Computed values

* alpha-quartz silica (P3<sub>1</sub>21), neutral Si vacancy, in the silicon-rich limit, using a cell of 27 atoms: DFT-PBE formation energy 15.85 eV
* Heusler AlRu<sub>2</sub>Nb, neutral Nb antisite on the Ru site, 32 atoms per supercell, pure elements as reference: DFT-PBEsol formation energy 2.25 eV
* Ga<sub>3</sub>Ru (P4<sub>2</sub>/mnm), neutral Ru vacancy, in the ruthenium-rich limit, using a cell of 32 atoms: AM05 (remark: doubtful: it includes the strain energy of another functional's geometry) formation energy 2.83 eV
* ordered PbS<sub>0.5</sub>Se<sub>0.5</sub> (R-3m), neutral Se antisite on the Pb site, 28 atoms per supercell, pure elements as reference: DFT-PBE (remark: doubtful) formation energy 2.12 eV
* InBP2 (R3m), neutral P interstitial, 28-atom cell, from the pure elements: DFT (LDA) formation energy -0.41 eV
* ordered ZnSi<sub>0.5</sub>Ge<sub>0.5</sub>As<sub>2</sub> (I-4), neutral As vacancy, 40 atoms per supercell, pure elements as reference: revPBE+D3(BJ) (remark: doubtful: it includes the strain energy of another functional's geometry) formation energy 2.21 eV
* MoTiS<sub>2</sub>Se<sub>2</sub> (P3m1), neutral Se antisite on the Mo site, 24 atoms per supercell, pure elements as reference: PET-OMat-S (machine-learned potential) (remark: doubtful: it includes the strain energy of another functional's geometry) formation energy 4.71 eV
* NaLiTaNbO6 (C2), neutral Na interstitial, 30-atom cell, from the pure elements: SevenNet-l3i5 (machine-learned potential) formation energy -0.18 eV